Simulation summary

r2SCAN predicts that rhombohedral Cu7NiO8 (R-3m, no. 166) has a total magnetic moment per atom of 0.08 μB per atom.
r²SCAN+rVV10 gives trigonal InGa3Se3S (P3m1, no. 156) (+1.5% [1-100] uniaxial strain) an E(ε) − E(0) of 1.480 meV/atom and a σ (uniaxial, tension positive) of 1.267 GPa.